- [1$\bar{1}$00](22$\bar{4}$3) symmetric tilt GB (tilt axis, then GB plane) in hcp Ti: LDA + Landauer transport (remark: the same calculation in r2SCAN missed its lab check; its magnetic state is unsure) spin-up channel area-specific resistance 4.97 fΩ m², spin-down areal resistance 4.97 fΩ m²
- bare W(110) versus amorphous Si$_3$N$_4$ with 4.3 NH$_2$ and 4.3 NH per nm², initial uptake of Mo(CO)6 after the inhibitor thiophene (100 Pa; a full layer wherever it stays), precursor gas at 10 Pa: transition-state theory on rev-vdW-DF2//r²SCAN+rVV10 (no better than guessing on published processes) (remark: this method missed its lab check on sticking probabilities; first steps on ideal surfaces, not a film's selectivity; one patch of a glass that a learned potential made; the slab has a lower form; this approach missed its lab check on selectivity; uptake on W(110) is rough) log10[uptake rate on W(110) / uptake rate on Si$_3$N$_4$] at 150 °C 3.2, log10[uptake rate on W(110) / uptake rate on Si$_3$N$_4$] at 250 °C 2.2, log10[uptake rate on W(110) / uptake rate on Si$_3$N$_4$] at 350 °C 1.6
- rutile TiO$_2$ with 1 Ti replaced by Hf in a supercell of 8 formula units, (110) layer lattice-matched to MoO$_2$ by in-plane strain, Cm symmetry, axes labeled as in ideal rutile with a no longer than b: PBEsol (remark: not checked against measurements; for one orientation of the dopants; the cell is polar, so this may be a frozen ferroelectric's response; undoped rutile TiO2 comes out much too soft; includes local shifts around the defects) P$_{ionic}$ from formal oxidation states 5.8 μC cm⁻²
- monoclinic HfO$_2$, interstitial tungsten, charge -3, spin 1/2, about C1 symmetry, nucleus: O with 3 Hf at 2.01 to 2.15 Å, 3.14 Å from the atom with the most spin: HSE06 (remark: this charge is never the stable one) isotropic hyperfine parameter a for ¹⁷O -18.0 MHz, uniaxial hyperfine constant b of the oxygen-17 nucleus (A∥ = a + 2b) -5.32 MHz, e²qQ/h for ¹⁷O 1.32 MHz, η$_{EFG}$ 0.69, Voronoi spin population of the atom 0.051 electrons, PAW-sphere s spin population of the atom 0.002 electrons
- reaction TiNI* + H* → TiN* + HI* on N/Ti-terminated TiN(100): r²SCAN+rVV10//rev-vdW-DF2 (remark: the same calculation in rev-vdW-DF2 missed its lab check; no saddle, and the path may rise further; the top lies below the separated reactants or products) top of the proposed energy profile, referenced to the individually adsorbed reactants 2.42 eV
- aqueous Si(SiH$_3$)F$_2$-SiH$_3$ + H2O reaction assisted by H$_3$PO$_4$ (Si–Si cleavage in a cluster model of silicon), 3 extra explicit H2O, [etchant] = 1 M, associative pathway: ωB97M-V/C-PCM//B3LYP-D4 (remark: this method missed its lab check) Gibbs free energy barrier at 25 °C (largest rise from the reactants or any preceding minimum) 89.8 kJ/mol, log10 of the Eyring rate constant per bond (s⁻¹) at 25 °C and 1 M etchant -2.9
- dimer-reconstructed Ge(100)-(2×1) surface with each dimer atom capped by one Cl, etch step (*Ge)2GeCl2 → the surface without it + GeCl2(g) (GeCl2 leaving; once the site has reacted with 1 HCl), surface area of 1.28 nm² per cell: transition-state theory on r²SCAN+rVV10 (remark: this method missed its lab check on barriers; a lower path may exist; includes the strain of a crowded layer; the products lie above the transition state) log10 of the rate constant of the barrier-crossing step at 25 °C, with k in s⁻¹ -10.3, log10 of the rate constant of the barrier-crossing step at 250 °C, with k in s⁻¹ 0.4, log10 of the rate constant of the barrier-crossing step at 600 °C, with k in s⁻¹ 6.1
- 4H-SiC (space group P63mc), vacancy of C next to a vacancy of Si, 4H polytype, charge 0, spin 1, on the hexagonal site of Si and the quasi-cubic site of C, about Cs symmetry, nucleus: Si with 4 C at 1.83 to 1.91 Å, 1.83 Å from the atom with the most spin, mean of 2 alike, the 2nd highest in isotropic coupling's size of 3 such: HSE06 (remark: the ground state is unsure) Voronoi spin population of the atom 0.002 electrons, PAW-sphere s spin population of the atom -0.003 electrons, net p-electron spin within the atom's projector augmented-wave sphere -0.005 electrons, d contribution to the site's PAW-sphere spin magnetisation 0.007 electrons
- amorphous InGaZnO4, O atom (bonded to 1 In, 1 Ga and 1 Zn; 2.88 Å from the defect) at interstitial H (charge +1; as a hydroxyl; nearest metals In at 2.5 Å, In at 2.7 Å, In at 2.7 Å, Ga at 2.7 Å and Ga at 2.8 Å): r2SCAN (remark: such values missed their lab check; a learned potential made the glass) ¹⁷O quadrupole coupling constant (C_Q) 5.42 MHz, quadrupolar asymmetry 0.40
- h-BN, interstitial platinum: DD-RSH-CAM (remark: a lower state may be missing; this method missed its lab check on levels) zero-phonon line for electron capture in charge state +1 4.63 eV, structural relaxation energy after a defect of charge +1 captures an electron 0.55 eV, average phonon energy ⟨ħω⟩ for electron trapping at a defect of charge +1 102 meV, lower limit on the Huang–Rhys factor for electron capture by a center of charge +1 5.4, classical barrier height E$_b$ for radiationless electron capture at defect charge +1 7.64 eV, PL peak position for radiative electron capture by the +1 charge state 4.08 eV
- an isolated pair of neutral Sb and Te atoms, lowest electronic state found, relative to the separate atoms: scalar-relativistic LDA (remark: not checked against measurements) interaction energy at a separation of 0.8 Å 753.6 eV, interaction energy at a separation of 0.9 Å 478.9 eV, interaction energy at a separation of 1 Å 303.6 eV, interaction energy at a separation of 1.1 Å 194.6 eV, interaction energy at a separation of 1.2 Å 126.8 eV, interaction energy at a separation of 1.3 Å 83.78 eV
- the aqueous equilibrium [RuF5(H2O)]⁻ + F⁻ ⇌ [RuF6]²⁻ + H2O: r²SCAN-D4/SMD//B3LYP-D4 with 12 explicit outer waters (remark: the same calculation in ωB97M-V/SMD missed its lab check; the method's mean absolute error on like measurements is 1.9 log units) base-10 logarithm of the binding constant K at 25 °C -3.3
- gaseous La(iPrCp)3, name: tris(isopropylcyclopentadienyl)lanthanum: ωB97M-V//ωB97X-D3(BJ) (remark: not checked against measurements) adiabatic ionization energy (AIE) including structural rearrangement of the cation 7.01 eV, adiabatic electron affinity (anion optimises to a rearranged structure) 0.25 eV, anion VDE (rearranged anion structure) 0.31 eV
- second transition state in the aqueous cleavage of the Si-N bond of Si(NHSiH3)2(OH)-NHSiH3 (a cluster model of silicon nitride) by F⁻, 3 further explicit waters, etchant at 1 mol/L, associative path; at this point: H transfer: B3LYP-D4/C-PCM interatomic distance r(Si-N) for the bond to the departing group 1.920 angstrom, magnitude of the imaginary frequency ν‡ 946 cm^-1
- hexagonal Ru (space group P6$_3$/mmc), exchange of a solute Pd atom with a neighboring Ru vacancy, migration path of 2.7 Å, initial-to-final site vector (1, 1, 0) in crystal coordinates: LAK + a wind-force scattering model (remark: the same calculation in r2SCAN missed its lab check; its sign is often wrong in transition metals) electron-wind parameter K = ρZ_wind for I ∥ jump vector, counted negative when the wind drives the atom along the electron flow -35 μΩ·cm
- elementary step *SiCl → *Cl + *Si on Ir(111): rev-vdW-DF2 (remark: not checked against measurements) ΔE of reaction with adsorbates at infinite separation 0.51 eV
- alpha-Al$_2$O$_3$ (space group R$\bar{3}$c), interstitial hydrogen neighboring interstitial hydrogen, charge 0, atom: O with 4 Al at 1.87 to 2.01 Å, 1.8 Å from the defect: HSE06 ΔSCF on r²SCAN geometries (remark: such values missed their lab check) O 1s binding energy shift with respect to the pristine bulk -0.06 eV
- Fe-substituted m-phase ZrO$_2$ (P21/c) with a Fe cation fraction of 12.5% and a compensating O-vacancy fraction of 3.12%, cell and ions relaxed to zero stress, single Zr$_{28}$Fe$_4$O$_{62}$ SQS cell: LDA (remark: not checked against measurements) min(a$_{pc}$, b$_{pc}$, c$_{pc}$) 5.049 angstrom, median of the three pseudocubic lattice parameters 5.159 angstrom, longest pseudocubic lattice parameter 5.207 angstrom
- Si-terminated TiSi(210) (lattice constants b < c < a) with adsorbed SiBr$_2$CH$_3$: rev-vdW-DF2 smallest bond length between Si of the adsorbate and Ti of the surface 2.50 angstrom, smallest bond length between Br of the adsorbate and Ti of the surface 2.65 angstrom, length of the C–H bond in the adsorbed state 1.10 angstrom, length of the C–Si bond in the adsorbed state 1.89 angstrom, r$_{max}$(Si–Br), adsorbate-internal bonds 2.49 angstrom
- amorphous SiOₓ with x = 1.5 (modelled as Si44O66), reaction Si-Si + NH3 → Si-NH2 + H-Si of one molecule with one Si-Si bond, at one 2.36 Å bond picked for a low product, with the attacked Si bonded to 2 O and 2 Si, and the leaving Si to 2 O and 2 Si at angles of 97°, 115° and 117° to the bond: r²SCAN+rVV10 (remark: not checked against measurements; the glass is a bond-switching model) ΔE(free molecule + empty glass → pre-reaction complex) -0.69 eV
- amorphous 1:2:1 indium-gallium-zinc oxide, O atom (bonded to 1 In, 2 Ga and 1 Zn; 2.72 Å from the defect) at interstitial H (charge +1; as a hydroxyl; nearest metals Ga at 2.5 Å, In at 2.7 Å, Zn at 2.7 Å, In at 2.9 Å and Ga at 2.9 Å): LAK on r²SCAN geometries (remark: such values missed their lab check; a learned potential made the glass) ¹⁷O quadrupole coupling constant (C_Q) 4.30 MHz
- aqueous cleavage of the Zn-O bond of Zn(OH)(H2O)2-OGa(OH)2(H2O) (a cluster model of an oxide of In, Ga, Zn or Sn, such as IGZO or ITO) by F⁻, 1 M etchant, 3 more waters treated explicitly, bond from the metal to the incoming group forms first: r²SCAN-D4/SMD//B3LYP-D4 (remark: this method missed its lab check; the change with temperature is unreliable; the metal has fewer neighbors than in many solids, so may react far more easily than its film; the metal may hold too few waters; ωB97M-V's barriers on metals are below measured ones; forms with a further bridge, which can be much lower, were left out) log10 of the Eyring rate constant per bond (s⁻¹) at 80 °C and 1 M etchant 8.6
- cubic Au (space group Fm$\bar{3}$m), migration of the nitrogen interstitial, path: the lowest for long-range travel: RPBE (remark: the same calculation in PBEsol missed its lab check) volume of migration, defined as +∂E$_m$/∂p -0.2 Å³, strain derivative of the migration barrier for biaxial strain in the (111) plane (tensile positive), minimum over orientations -37 meV/%, rate of change of the diffusion barrier with equibiaxial tensile strain in the (111) plane, highest value over orientations 14 meV/%, strain coefficient of the migration energy under uniaxial tension along [100] 0 meV/%
- 16-formula-unit anatase TiO$_2$ cell containing 1 Mg_Ti and 1 oxygen vacancy (V_O), Pm-symmetry configuration, lowest in energy of those found, stress σ = 0: DD-PBE0 on r²SCAN+rVV10 geometries (remark: not checked against measurements) computed bandgap 3.78 eV